Calculated properties

Calculations on a Zn atom (neighbours O at 1.84, 1.93, 1.97 and 2.12 Å; nearest metal In at 2.85 Å; 3.42 Å from the defect) at interstitial H (charge +1; as a hydroxyl; nearest metals In at 2.5 Å, In at 2.7 Å, In at 2.8 Å, Zn at 2.8 Å and In at 2.9 Å) in amorphous indium gallium zinc oxide with an atomic ratio of In:Ga:Zn = 2:1:2 with HSE06 ΔSCF on r²SCAN geometries (remark: not checked against measurements; a learned potential made the glass; includes a lasting rearrangement of the glass; without the cell's charged background, about 0.2 eV higher per unit of positive charge) yield a Zn 2p core-level binding energy shift relative to the Zn average in the defect-free film of -0.44 eV.